DFT results

## Al2SiS (I-42d, tetragonal)
DFT (LDA) results
me*: 0.33 m₀

## scheelite-type YAsO4
DFT-r2SCAN results
me*: 0.49 m₀

## BiNaSe2 (R3m, rhombohedral)
DFT (LDA) results
me*: 0.15 m₀

## TlAsTe2 (R3m, rhombohedral)
LMBJ results
me*: 0.21 m₀

## Mo2WS5Se (P3m1, trigonal)
DFT-r2SCAN results
me*: 0.63 m₀

## Zn3MgHg2S6 (Cm, monoclinic)
DFT-r2SCAN results
me*: 0.16 m₀

## PbAg2SiS2Se2 (Fmm2, orthorhombic)
TASK results
me*: 0.39 m₀

## ScGeTe3 (P-31m, trigonal)
r2SCAN+D3(BJ) results
me*: 0.50 m₀

## KICl (Cm, monoclinic)
DFT-PBEsol results
remark: doubtful
me*: 0.84 m₀

## Zr2HfSe5S (Cm, monoclinic)
r2SCAN+D3(BJ) results
remark: doubtful
me*: 0.54 m₀

## BiAlZn2O6 (R3, rhombohedral)
DFT-r2SCAN results
me*: 0.27 m₀

## Sr3S2Te (P-3m1)
MVS results
me*: 0.39 m₀

## B2NP (I-42d)
GFN1-xTB (tight binding) results
me*: 0.69 m₀

## Al2Ga3TlN6 (P3m1, trigonal)
DFT-HSE06 results
me*: 0.25 m₀

## AlGaInAs3 (C2221, orthorhombic)
DFT-PBEsol results
me*: 0.04 m₀

## B5PAsSb3 (R3m, rhombohedral)
DFT-PBEsol results
me*: 0.32 m₀

## AuK4RbSb2 (R-3m, rhombohedral)
PBEsol+D4+SOC results
me*: 0.21 m₀

## Au2NiF8 (C2/m, monoclinic)
BEEF-vdW results
remark: doubtful
me*: 1.42 m₀

## TiK2Br4Cl2 (I4/mmm, tetragonal)
r2SCAN+rVV10 results
remark: doubtful
me*: 1.84 m₀

## In2NaBr3 (Immm, orthorhombic)
DFT-PBEsol results
me*: 0.39 m₀

## Zn5HgTe6 (C222, orthorhombic)
DFT-r2SCAN results
me*: 0.09 m₀

## BaPO3 (Fm-3m)
vdW-DF2 results
me*: 0.30 m₀

## Ga2MgS3Te (P1, triclinic)
rMS-RPBEl results
me*: 0.28 m₀

## Sn2LiCl5 (P1, triclinic)
DFT-PBEsol results
remark: doubtful
me*: 0.67 m₀

## TlRbSe (R3m, rhombohedral)
DFT-HSE06 results
me*: 0.49 m₀

## Ni2SrF6 (P-31m, trigonal)
DFT (LDA) results
remark: doubtful
me*: 4.95 m₀

## Pb4S2SeTe (P4mm, tetragonal)
DFT-HSE06 results
me*: 0.72 m₀

## MgZnSi2SbP3 (P1)
N12 results
me*: 0.31 m₀

## Ba3BN3 (P4/mmm, tetragonal)
r2SCAN+SOC results
me*: 0.43 m₀

## InAl3Sb2As2 (Amm2)
HISS results
me*: 0.16 m₀

## TaTl2FrO4 (I-42m, tetragonal)
MS1 results
me*: 0.46 m₀

## RhKS2 (P-3m1, trigonal)
DFT-r2SCAN results
me*: 0.46 m₀